Computed values

δ-gallium selenide in P6₃mc was studied in DD-RSH-CAM with spin-orbit coupling, where its calculated excess of the smallest direct bandgap over the fundamental bandgap at the DD-RSH-CAM level equals 0.10 eV.

CaTi(BO₃)₂ in R3̄ was studied in DD-RSH-CAM, where its calculated excess of the smallest direct bandgap over the fundamental bandgap at the DD-RSH-CAM level equals 0.00 eV.

Within DD-RSH-CAM with spin-orbit coupling, Y₃IrO₆ in R3̄ is found to have a calculated excess of the smallest direct bandgap over the fundamental bandgap at the DD-RSH-CAM level of 0.02 eV.

Within DD-RSH-CAM with spin-orbit coupling, Y2Si3O3N4 in P-421m is found to have a calculated excess of the smallest direct bandgap over the fundamental bandgap at the DD-RSH-CAM level of 0.74 eV.